Computed values

With HSE06 on r2SCAN geometries, we obtain for a Ga atom (bonded to 5 O; 3.85 Å from the defect) at an O vacancy holding one H (charge -1; as H on metal; the missing O was bonded to 1 In, 1 Ga and 2 Zn; nearest metals Zn at 1.9 Å, Ga at 1.9 Å, In at 2.3 Å, Zn at 2.4 Å and Ga at 3.5 Å) in underdense amorphous InGaZnO4 of density 5.53 g/cm³ (remark: such values missed their lab check; a learned potential made the glass; it may ionize in a larger cell; metals trap two of the electrons, and in HSE06 such forms are almost never as stable as charge +1) a ⁷¹Ga quadrupole coupling C_Q (eQV_zz/h) of 8.5 MHz.